Simulation summary

P incorporated on the O sublattice in baddeleyite-type HfO2 (on the O site with 3 Hf neighbours at a mean 2.08 Å, net spin 1 μB at charge +2 and 0 μB at charge +1, in a metastable form at charge +1) was studied in r²SCAN (remark: it has rearranged away from the named sites; one charge is never the lowest (negative U); the host also self-traps holes; such energies were too low in their lab check), where its vertical emission energy for radiative hole capture at charge state +1 equals 1.03 eV and its vertical excitation energy from the VBM to the defect level, initial charge state +2 equals 2.87 eV.